Formula & Symmetry & Case & Method & Remark & Result \\
\hline
CrGa$_3$Mn$_2$ & P4/mmm, No. 123 & - & r2SCAN meta-GGA & not the ground state & volume per atom 14.4 Å³ per atom \\
SbNS2Cl6 & Immm & - & GW (G₀W₀@HSE06) & - & calculated min. direct gap 4.673 eV \\
TiMnO4 & P21/c & -2% biaxial strain in the (001) plane & DFT (PBEsol) & - & highest spin moment of any atom 2.243 Bohr magnetons; strain-induced change in total energy 10.55 meV/atom; mean biaxial stress (tension positive) -8.767 GPa \\
CaFeSb$_2$ & P4/nmm, No. 129 & at 3 GPa & MS-B86bl & - & N(E) within ~0.2 eV of E$_F$ 0.576 states/eV per atom; highest spin moment of any atom 2.357 Bohr magnetons \\
Hf3Ni3Ge2Si & P-62m & - & LAK & - & N(E) within ~0.2 eV of E$_F$ 0.436 states/eV per atom \\
Mn4CdGaC2 & P-6m2 & on the lattice of Mn4ZnGaC2 & PBEsol+DMFT & - & largest persistent d-electron local moment in the paramagnet 1.680 Bohr magnetons; largest instantaneous d-shell moment m$_{inst}$ 2.471 Bohr magnetons; quasiparticle mass renormalisation 3.737 \\
Al$_4$CoCu$_3$Ta$_4$ & Amm2, No. 38 & at 5 GPa & r2SCAN meta-GGA & - & volume per atom 13.9 Å³ per atom \\
Br$_6$SbSnTl & P312, No. 149 & - & PET-OMAD-S (machine-learned potential) & - & C44 6.48 GPa; Hill-averaged Poisson ratio 0.377; polycrystalline P-wave velocity 2.064 km/s; aggregate shear-wave velocity V$_S$ 0.916 km/s; Debye characteristic temperature from elastic data 92.60 K \\
Mo2S2SeTe & - & sheet, +2.4% biaxial strain in its plane & G0W0+BSE & - & ground-state direct-exciton binding energy 0.457 eV; photon energy of the first optically allowed exciton resonance 1.642 eV \\
Hf$_3$Mn$_2$Pd & P4/mmm, No. 123 & +2% biaxial strain parallel to (110), zero out-of-plane strain & DFT (PBEsol) & - & N(E) within ~0.2 eV of E$_F$ 0.629 states/eV per atom; strain-induced change in total energy 14.74 meV/atom; mean biaxial stress (tension positive) 7.098 GPa \\
GdTe$_2$ & P4/nmm, No. 129 & +1% [001] uniaxial strain & DFT (PBEsol) & doubtful & N(E) within ~0.2 eV of E$_F$ 0.814 states/eV per atom \\
Mg2CdZnS4 & P3m1 & +2.4% biaxial strain in the (0001) plane & evGW@r2SCAN & - & calculated band gap E$_g$ 3.72 eV \\